According to PET-MAD-S 1.6 (machine-learned potential), rhombohedral Al3PbPd4 (space group R3) has a ΔEf of -0.66 eV/atom.

At the PBE+D3 level, 6H-silicon carbide (initial symmetry P63mc) shows a ΔEf of -0.27 eV/atom. In experiments on it, the formation enthalpy is -65.2 kJ/mol (6H, 298 K).

According to GGA-PBEsol, monoclinic HfS4W (space group Pc) (remark: doubtful: it includes the strain energy of another functional's geometry) has a ΔEf of -0.89 eV/atom.

According to GGA-PBE, rhombohedral GaInO3 (space group R32) has a ΔEf of -1.59 eV/atom.

At the r2SCAN+SOC level, trigonal BGaN3Sc (space group P3m1) (remark: doubtful: it includes the strain energy of another functional's geometry) shows a ΔEf of -0.74 eV/atom.

At the r2SCAN+SOC level, tetragonal GaTh2 (space group I4/mcm) shows a ΔEf of -0.43 eV/atom.

At the r²SCAN level, trigonal N3Ti2W (space group P-3m1) (remark: doubtful: it includes the strain energy of another functional's geometry) shows a ΔEf of -1.29 eV/atom.

According to RPBE+D3, trigonal Al5GaN6 (space group P31m) (remark: doubtful: it includes the strain energy of another functional's geometry) has a ΔEf of -1.15 eV/atom.

According to GGA-PBE, monoclinic hafnium silicate (space group C2) has a ΔEf of -3.08 eV/atom. As measured, HfSiO4 (hafnon (zircon structure), I41/amd) has a formation enthalpy of -3.5422 eV/atom (298 K, drop solution calorimetry).

At the GGA-PBE level, monoclinic HfPtSe4 (space group P2/m) (remark: doubtful: it includes the strain energy of another functional's geometry) shows a ΔEf of -0.80 eV/atom.

According to rSCAN, rhombohedral Al2As2Ga3Sb3 (space group R3m) (remark: doubtful: it includes the strain energy of another functional's geometry) has a ΔEf of -0.35 eV/atom.

According to r²SCAN, trigonal AgCuRh (space group P3m1) (remark: doubtful: it includes the strain energy of another functional's geometry) has a ΔEf of 0.14 eV/atom.

According to GGA-PBEsol, hexagonal HfN2V (space group P-6m2) has a ΔEf of -1.45 eV/atom.

At the GGA-PBE level, cubic CaCu3O12Pt4 (space group Im-3) shows a ΔEf of -0.75 eV/atom.

According to PET-OMat-S (machine-learned potential), orthorhombic CHfN2Ti2 (space group Immm) has a ΔEf of -1.51 eV/atom.

At the r²SCAN level, D03 TaW3 shows a ΔEf of -0.08 eV/atom.

At the LAK level, Ag2Bi2S3Te3 (space group Cm) (remark: doubtful: it includes the strain energy of another functional's geometry) shows a ΔEf of -0.07 eV/atom.

At the GGA-PBEsol level, AlSnTe2 (space group P4/mmm) shows a ΔEf of -0.19 eV/atom.

At the GGA-PBEsol level, hexagonal HgKSb (space group P6_3mc) shows a ΔEf of -0.29 eV/atom.

At the GGA-PBEsol level, orthorhombic SiV (space group Cmmm) (remark: doubtful: it includes the strain energy of another functional's geometry) shows a ΔEf of -0.39 eV/atom.

According to PET-OMAD-S (machine-learned potential), a sheet of MoTe2 has a ΔEf of -0.22 eV/atom.

At the PBE+U level, orthorhombic FeGaMnO4 (space group Imma) shows a ΔEf of -2.02 eV/atom.

According to GGA-PBEsol, tetragonal CoFPSn (space group P4/mmm) has a ΔEf of -0.34 eV/atom.

According to GGA-PBE, orthorhombic nickel monoboride (space group Pnma) (remark: doubtful: it includes the strain energy of another functional's geometry) has a ΔEf of -0.22 eV/atom. In the lab, NiB (orthorhombic, Cmcm) shows a formation enthalpy of -46.4 kJ/mol, or -0.24 eV/atom (298 K).

At the PET-OMat-S (machine-learned potential) level, cubic FePbRu2 (space group Fm-3m) shows a ΔEf of 0.39 eV/atom.

At the SevenNet-0 (machine-learned potential) level, trigonal ordered Sn0.25Si0.75O2 (space group P3m1) shows a ΔEf of -2.38 eV/atom.

According to r2SCAN+rVV10, Pb2SSe (space group P4/mmm) (remark: doubtful: it includes the strain energy of another functional's geometry) has a ΔEf of -0.70 eV/atom.

At the r2SCAN+D4 level, cinnabar HgTe (space group P3121) (remark: doubtful: it includes the strain energy of another functional's geometry) shows a ΔEf of -0.14 eV/atom. When HgTe (F-43m) is measured, the formation enthalpy is -7.6 kcal/mol (298 K).

At the GGA-PBE level, trigonal Al6C10Hf3Zr3 (space group P-3m1) (remark: doubtful: it includes the strain energy of another functional's geometry) shows a ΔEf of -0.62 eV/atom.

At the PET-OMat-S (machine-learned potential) level, trigonal HfN3TaV (space group P3m1) shows a ΔEf of -1.25 eV/atom.

According to GGA-PBEsol, orthorhombic SRO (space group Imma) has a ΔEf of -1.88 eV/atom.

According to GGA-PBE, rhombohedral AlMnO6Y2 (space group R-3) has a ΔEf of -2.91 eV/atom.